DFT results

monoclinic HfO2 [P21/c], C on O's site next to Zr on Hf's site, charge +1, spin 1/2, on the O site with 3 Hf at a mean 2.08 Å, about C1 symmetry, nucleus: Zr with 6 O at 2.08 to 2.22 Å and 1 C at 2.14 Å, part of the defect, 2.14 Å from the atom with the most spin | HSE06 | ⁹¹Zr quadrupole coupling constant C_Q: 55.4 MHz | electric field gradient asymmetry parameter: 0.69 | local spin population from Voronoi analysis: 0.026 electrons | atomic s spin population ρ_s (PAW sphere): 0.001 electrons | p-orbital spin population in the atom's PAW sphere: 0.001 electrons | d-orbital spin population in the atom's PAW sphere: 0.012 electrons
Ga-N bond breaking by HF(aq) plus H₃O⁺(aq) in GaN modeled as a Ga(NH₂)₂(NH₃)-NHGa(NH₂)₂(NH₃) cluster, route starting with metal binding of the new group, in 1 M pre-associated etchant with 3 extra explicit solvent waters | PBE0-D3(BJ)/SMD//B3LYP-D4 (remark: this method missed its lab check; includes the metal's uptake of water; the metal may hold too few waters; forms with a further bridge, which can be much lower, were left out) | Gibbs free energy of the reactant complex relative to the separated reactants at 25 °C: -293.2 kJ/mol | ΔG‡(TS1) vs. separated reactants (Ga–F formation, 25 °C): -268.5 kJ/mol | G_rel of the intermediate after coordination of a new non-water ligand to the metal and before bond cleavage (25 °C, reference: separated reactants): -310.2 kJ/mol | free energy of the second transition state (Ga–N bond breaking) relative to the isolated reactants at 25 °C: -244.7 kJ/mol | G(product complex) − G(separated reactants) at 25 °C: -315.0 kJ/mol
WSi₂ [No. 139], S trapped at a vacancy of Si | PBEsol on rescaled r2SCAN geometries (remark: not checked against measurements) | base-10 logarithm of the number of vacancies per host atom needed to bind half of the sulfur atoms at 100 °C: -94.3 | base-10 logarithm of the number of vacancies per host atom needed to bind half of the sulfur atoms at 400 °C: -52.5 | base-10 logarithm of the number of vacancies per host atom needed to bind half of the sulfur atoms at 800 °C: -33.1
a 5-atom Mo cluster on bare hexagonal La2O3(0001), lowest flat-lying form | r2SCAN+rVV10 | d_min(Mo-Mo) in the cluster: 2.13 Å | nearest-neighbour distance to surface O: 2.09 Å | cluster net charge from Bader analysis: 0.58 e | net spin magnetisation of the cluster by Hirshfeld partitioning: 0.3 Bohr magnetons | cluster adhesion energy referenced to the unrelaxed gas-phase cluster in its supported shape (positive means bound): 7.49 eV